Simulation summary

We ran r2SCAN+rVV10 on Rb4As2Se5 (Cm) and found that its electron band mass is 0.99 m₀.

When GaNbY (P4/nmm) is calculated with r²SCAN (remark: metallic, and in good metals electrons carry most of the heat), the electronic thermal conductivity LσT at room temperature (Wiedemann–Franz) is 27 W/mK, the B/G is 2.32, the longitudinal sound velocity is 4.67 km s⁻¹, the shear wave velocity is 2.44 km s⁻¹, the mean sound speed is 2.73 km s⁻¹, the Debye temperature (Θ_D) is 291 K and the κ_min is 0.68 W/mK.